compound  symmetry  system  functional  frequency at which the normalised accumulated lattice thermal conductivity for 100 nm crystallites reaches 50% [cm⁻¹]  frequency at which the normalised accumulated lattice thermal conductivity for 100 nm crystallites reaches 90% [cm⁻¹]
Rb3CuO2 (rubidium copper oxide)  P21/c  at 300 kelvin  r2SCAN meta-GGA  29  99
NaEr(SO4)2  P21/m  at 300 K  r2SCAN meta-GGA  60  249
Sr3B2Se6  C2/c  at 600 kelvin  r2SCAN+rVV10  40  86
KNaZnO2 (potassium sodium zinc oxide)  C2/c  at 300 kelvin  r2SCAN meta-GGA  93  285
o-FeLuO3  -  at 600 kelvin  r2SCAN+U  71  353
GaAl3N4  P-43m  at 600 K  r2SCAN meta-GGA  195  407
manganese(II) carbonate (MnCO3)  P2/c  at 600 kelvin  r2SCAN+U  83  268
Fe3B7O13Cl  R3c  at 300 K  r2SCAN+U  91  332
CaMgB14 (calcium magnesium boride)  Imma  at 600 kelvin  r2SCAN meta-GGA  216  520
MgIn4SnSe8 (magnesium indium tin selenide)  R3m  at 300 kelvin  r2SCAN+rVV10  29  79
BiMg2IrO8  Cmmm  at 600 K  r2SCAN meta-GGA  80  210
manganese thiophosphate (MnPS3)  R-3  at 300 kelvin  r2SCAN+rVV10  61  122
SnMnTeO6  P-31c  at 300 kelvin  r2SCAN+U  90  251
AuSiF6  P-1  at 300 kelvin  r2SCAN+rVV10  51  449
Cs2CdTe2 (cesium cadmium telluride)  Ibam  at 300 kelvin  r2SCAN+rVV10  24  61
ilmenite-type MnNiO3  R-3  at 300 kelvin  r2SCAN+U  128  257